## dried amorphous SiO2, with strained, exposed Si and 1.4 free OH per nm², C atom (bonded to 2 O and C) of intact adsorbed acetic acid, coverage 0.69 per nm²
r²SCAN on r²SCAN+rVV10 geometries results
remark: one small patch, and a learned potential made the glass; the surface is metastable, as it has a lower form; at best metastable, as a reacted form is lower; less sure, as electrons probably drifted into a level that the hole pulls down
Bader charge of C with the core hole (hole charge included): 0.47 e
screening electrons gained by the adsorbate with the core hole (Bader count, which overstates charge transfer): 0.31